DFT results

r2SCAN gives the (11-20) surface plane of rhombohedral La2CoAlO6 (R-3) (10.7 Å slab) a surface formation energy of 1.55 J/m2.

HSE06 gives the (110) surface plane of tetragonal CaMgLa2 (P4/mmm) (14.1 Å slab) a work function φ of 2.87 eV.